Task: estimate the r2SCAN result for a Zn atom (bonded to 3 O; to 4 O without the defect; 1.71 Å from the defect) at an O vacancy (charge 0; the missing O was bonded to 2 In and 2 Zn; nearest metals Zn at 1.6 Å, Zn at 1.7 Å, In at 1.9 Å, In at 2.6 Å and Ga at 3.4 Å) in amorphous mixed oxide of indium, gallium and zinc in the atomic proportions 2:1:2 (remark: not checked against measurements; a learned potential made the glass; with the core hole its sign may differ).
Answer: Zn 1s BE shift (initial state only) vs. mean Zn BE of the defect-free film 0.72 eV and initial-state contribution to the Zn 1s binding energy shift, referenced to the same atom with no defect present 0.84 eV

Task: estimate the ωB97M-V/SMD//B3LYP-D4 result for the aqueous cleavage of the Hf-O bond of Hf(OH)3-OZr(OH)3 (a cluster model of doped or mixed HfO2) by H3PO4 (with 3 extra explicit water molecules and 1 M etchant, route where the new group first attaches to the metal) (remark: this method missed its lab check; in ωB97M-V/SMD it lies below a neighboring minimum, so is no barrier from that side; includes the metal's uptake of water; the metal may hold too few waters; forms with a further bridge, which can be much lower, were left out).
Answer: ΔG‡ of TS4 measured from the separated reactants at 25 °C (step with 2 H transfers) -100.8 kJ mol⁻¹ and Gibbs free energy of the fifth transition state (Hf–O bond cleavage) relative to the separated reactants at 25 °C -86.9 kJ mol⁻¹

Task: estimate the HSE06 ΔSCF on r2SCAN+rVV10 geometries result for a C atom (in a molecule with no bond to the surface; bonded to 3 H and Si; one of 6 alike) of intact adsorbed SiMe3(NHSiMe3) on amorphous InGaZnO4 with 6.9 OH groups/nm² (surface concentration Γ = 0.86 nm⁻²) (remark: not checked against measurements; one small patch, and a learned potential made the glass; the surface is metastable, as it has a lower form).
Answer: core-level C 1s binding-energy shift (relative to C bonded to 3 H and Si in gaseous SiMe3(NHSiMe3)) -0.30 eV

Q: What does r2SCAN+rVV10 give for MoCl5 adsorbed on amorphous HfO2 with 6.7 OH/nm² (1.19 nm² of surface per supercell) (remark: includes a rearrangement of the surface; one patch of a glass that a learned potential made)?
A: The Δμ per cell on adsorption (positive for positive end outward) is -0.54 e Å, the vibrational zero-point term in the adsorption energy is 0.03 eV and the ΔS_ads (harmonic, 250 °C, 1 bar) is -193 J/(mol K).

Q: What does PBEsol on HSE06 geometries give for a C_O-C_O pair in alpha-quartz SiO2 (P3221, no. 154) (charge +1, spin 1/2, about C1 symmetry, nucleus: Si with 3 O at 1.60 to 1.61 Å and 1 C at 1.87 Å, 1.87 Å from the atom with the most spin) (remark: this charge is never the stable one)?
A: The spin-up minus spin-down electron count in the atom's Voronoi cell is 0.029 electrons.

Q: What does scalar-relativistic LDA give for a neutral C atom interacting with a neutral Ti atom in vacuum (zero of energy at infinitely separated atoms, lowest electronic state obtained) (remark: not checked against measurements)?
A: The V(r = 0.1 Å) is 9684.1 eV, the V(r = 0.125 Å) is 6794.5 eV, the V(r = 0.15 Å) is 5005.9 eV, the V(r = 0.2 Å) is 2944.2 eV, the V(r = 0.25 Å) is 1843.0 eV and the V(r = 0.3 Å) is 1213.0 eV.

Q: What does r2SCAN give for an O atom (bonded to 4 Ga; 2.90 Å from the defect) at an O vacancy (charge +2; the missing O was bonded to 3 Ga; nearest metals Ga at 2.3 Å, Ga at 2.4 Å, Ga at 2.7 Å, Ga at 3.0 Å and Ga at 3.3 Å) in a-Ga2O3 (remark: such values missed their lab check; a learned potential made the glass)?
A: The ¹⁷O QCC (C_Q) is 3.12 MHz and the quadrupole asymmetry parameter η is 0.53.

Q: What does harmonic transition-state theory on optB88-vdW//rev-vdW-DF2 give for the reaction tmm* + O* → CH2C(CH)CH2* + OH* on Ru(10-15) (tmm: trimethylenemethane) (remark: the same calculation in rev-vdW-DF2 missed its lab check on barriers)?
A: The 200 °C forward rate constant per site at unit coverages, log10(k/s⁻¹) is -3.8, the 300 °C forward rate constant per site at unit coverages, log10(k/s⁻¹) is -0.8, the 400 °C forward rate constant per site at unit coverages, log10(k/s⁻¹) is 1.3 and the log10 of the site-normalized backward rate constant in s⁻¹ at unit coverages, 300 °C is 0.2.

Q: What does r2SCAN+rVV10 give for pyridine adsorbed on Si(110), with one H on each top Si atom (molecularly adsorbed at 0.80 per nm²)?
A: The substrate deformation energy E_def,sub is 0.01 eV, the adsorbate contribution to the deformation energy is 0.00 eV, the interaction energy of the deformed adsorbate and surface is -0.37 eV and the nonlocal dispersion contribution to the adsorption energy is -0.24 eV.

Q: What does RPBE//r2SCAN+rVV10 give for copper (110) surface, bare before adsorption, with 16.7 × 10¹⁴ Br atoms/cm² adsorbed (periodic surface cell, 0.72 nm² in area) (remark: a rebuilt layer, which a real surface needn't reach; r2SCAN+rVV10 missed its lab check on level shifts)?
A: The E_vac − EF is 5.63 eV and the work function change upon surface modification is 1.33 eV.

Q: What does ωB97M-V/SMD//B3LYP-D4 give for the first transition state in the aqueous oxidation of the Ge-Si bond of Ge(OSiH3)2(SiH3)-SiH3 (a cluster model of SiGe under its native oxide) by H2O2 (3 further explicit waters, etchant at 1 mol/L, multistep oxidation; at this point: Si-O forms, Ge-Si breaks and H transfer)?
A: The Wiberg bond order (WBO) of the germanium–silicon bond to the leaving group is 0.61, the IAO atomic charge at the Ge centre is 0.67 e and the IAO partial charge of the leaving silicon atom is 0.71 e.

Q: What does optB88-vdW//r2SCAN+rVV10 give for the reaction [C2H5S]* + HfCl4 → Cl* + [C2H5S]HfCl3 at a full inhibitor layer of ethanethiol (bound by EtSH → C2H5S* + ½ H2; 6.1 per nm²) on bare W(110) (1.48 nm² cell) (remark: not checked against measurements; from a constrained structure, not a true saddle; the top may be a constrained point on the way into the layer)?
A: The saddle-point energy relative to the isolated reactants is 1.74 eV.

Task: estimate the PBEsol result for the band of the symmetric C-H stretch of CH2 bonded to C and N (one mode per cell) at the reacting site after the step Hf(NEtMe)4 → Hf(NEtMe)3* + NEtMe* on clean β-Si3N4(0001) surface (computational cell 1.5 nm² in area) (remark: not checked against measurements; the product may have lower forms; rough, from few k-points).
Answer: in-plane IR intensity per cell (x + y) 63 km/mol

Q: What does harmonic transition-state theory on RPBE//rev-vdW-DF2 give for the reaction MoO2I2* → MoOI2* + O* on Mo(321) (remark: a bond is so stretched that an adsorbate may be little more than its pieces; it probably has a faster way to split; further bonds break past the saddle)?
A: The log10 of the site-normalized backward rate constant in s⁻¹ at unit coverages, 300 °C is 4.1.

Q: What does r2SCAN give for a Zn atom (bonded to 4 O; 3.22 Å from the defect) at interstitial H (charge -1; as H on metal; nearest metals Ga at 1.8 Å, In at 1.8 Å, Zn at 2.5 Å, In at 2.8 Å and Ga at 2.8 Å) in amorphous In-Ga-Zn oxide (In:Ga:Zn = 4:2:3) (remark: such values missed their lab check; a learned potential made the glass; usually not the lowest form at this charge)?
A: The ⁶⁷Zn quadrupolar coupling constant C_Q is -5.4 MHz and the quadrupole asymmetry parameter η is 0.05.

Q: What does r2SCAN + one-dimensional multiphonon theory with HSE06 coupling give for Ni_C in cubic diamond (C) (net spin moment: 3 μB for charge -1, 2 μB for charge -2) (remark: the carrier changes its orbital on the way; from an extrapolated curve; other routes probably dominate; such values missed their lab check badly, and real capture can be far faster)?
A: The direct multiphonon electron capture cross-section at room temperature, charge state -1 is 1.2e-19 cm².

Task: estimate the RPBE//rev-vdW-DF2 result for the Si3H8* ⟶ SiH3SiHSiH3* + H* dissociation on the mixed Ru/Si-terminated (110) facet of RuSi (CsCl type) (remark: an adsorbate has partly split; the surface itself rearranges; it probably has a faster way to split).
Answer: activation energy (Ea) relative to the adsorbed reactant state 0.70 eV

Q: What does r2SCAN give for an In atom (bonded to 6 O; to 5 O without the defect; 3.58 Å from the defect) at interstitial H (charge -1; as a hydroxyl; nearest metals Ga at 2.3 Å, Ga at 2.5 Å, In at 2.7 Å, Ga at 2.9 Å and In at 3.1 Å) in amorphous In-Ga-O with In:Ga = 1:2 (remark: not checked against measurements; a learned potential made the glass; metals trap two of the electrons, and in HSE06 such forms are almost never as stable as charge +1; without the cell's charged background, about 0.2 eV higher per unit of positive charge; with the core hole its sign may differ)?
A: The In 1s BE shift (initial state only) vs. mean In BE of the defect-free film is -0.20 eV and the initial-state contribution to the In 1s binding energy shift, referenced to the same atom with no defect present is -0.18 eV.

Task: estimate the HSE06 (partly with r2SCAN force constants) + T-matrix and Boltzmann transport result for C_Al in B3 AlP (defects of charge +1 at 1 × 10²⁰ cm⁻³, no scattering by free electrons or holes) (remark: the same calculation in r2SCAN missed its lab check on dopants that give free carriers; the defect's scattering is probably a little low).
Answer: relative lowering of the 300 K lattice thermal conductivity 40 % and 300 K thermal resistivity rise due to defects 6.3 m K/kW

Task: estimate the r2SCAN ΔSCF result for a Ga atom (neighbours O at 1.85, 1.88, 1.89, 1.93 and 2.26 Å; nearest metal Ga at 3.08 Å; 3.48 Å from the defect) at interstitial H (charge +1; as a hydroxyl; nearest metals Ga at 2.3 Å, Ga at 2.4 Å, Zn at 2.4 Å, Ga at 2.7 Å and Ga at 2.8 Å) in amorphous Ga-Zn-O with Ga:Zn = 5:1 (remark: not checked against measurements; a learned potential made the glass; without the cell's charged background, about 0.2 eV higher per unit of positive charge).
Answer: Ga 2p BE shift vs. mean Ga BE of the defect-free film -0.09 eV

Q: What does r2SCAN give for an O atom (bonded to 4 Zn; 3.21 Å from the defect) at interstitial H (charge -1; as a hydroxyl; nearest metals Zn at 2.5 Å, Zn at 2.5 Å, Zn at 2.6 Å, Zn at 2.6 Å and Zn at 3.1 Å) in amorphous Ga-Zn-O with Ga:Zn = 1:5 (remark: not checked against measurements; a learned potential made the glass; metals trap two of the electrons, and in HSE06 such forms are almost never as stable as charge +1; includes a lasting rearrangement of the glass; without the cell's charged background, about 0.2 eV higher per unit of positive charge; with the core hole its sign may differ)?
A: The O 1s BE shift (initial state only) vs. mean O BE of the defect-free film is 0.19 eV and the initial-state contribution to the O 1s binding energy shift, referenced to the same atom with no defect present is -0.10 eV.

Task: estimate the optB88-vdW//rev-vdW-DF2 result for surface-bound SiH2Cl2 on silicon-terminated tetragonal WSi2(112) (remark: the same calculation in rev-vdW-DF2 missed its lab check).
Answer: adsorption energy E_ads (negative = bound) -0.46 eV and formation energy referenced to gas-phase HCl, SiH4 and H2 -2.10 eV

Task: estimate the r2SCAN with HSE06 band edges result for Ti_Hf in ordered Hf0.5Zr0.5O2 (P21, no. 4) (alloy with an ordered atomic arrangement) (remark: this method missed its lab check).
Answer: lowest stable charge state -2 e

Q: What does LC-ωPBE-D3(BJ)/SMD//B3LYP-D4 give for the aqueous cleavage of the Si-N bond of Si(OH)3-NHSi(OH)3 (a cluster model of silicon nitride) by HF with H3O⁺ (3 further explicit waters, etchant at 1 mol/L, its parts already together, associative path) (remark: this method missed its lab check; in ωB97M-V/SMD it lies below a neighboring minimum, so is no barrier from that side)?
A: The Gibbs free energy of the first transition state (Si-F bond formation and 2 H transfers) relative to the separated reactants at 25 °C is 24.0 kJ mol⁻¹.